* Cr on β-Ga2O3(100): DFT-r2SCAN interface energy 1.67 J/m²
* Hf on Si(110): DFT-r2SCAN interface energy -0.68 J/m²
* Nb5Si3 on Si(111), with Ca segregated at the interface: DFT-r2SCAN interface energy 0.89 J/m²
* TaRh3 on AlN(0001): DFT-r2SCAN interface energy 2.39 J/m²
* MgY on 6H-SiC(000-1): DFT-r2SCAN interface energy 0.90 J/m²
* ScPd on ZnO(000-1): DFT-r2SCAN interface energy -4.24 J/m²
* V3Sn on Ge(100): DFT-r2SCAN interface energy 0.46 J/m²
* YAg on 6H-SiC(000-1): DFT-r2SCAN interface energy 1.55 J/m²
* Mg2Cu on 6H-SiC(000-1): DFT-r2SCAN interface energy 1.28 J/m²
* CaGe on ZnO(000-1): DFT-r2SCAN interface energy -0.88 J/m²
* Au3In on Si(100): DFT-r2SCAN interface energy 0.45 J/m²
* WSi2 on AlN(000-1): DFT-r2SCAN interface energy 2.74 J/m²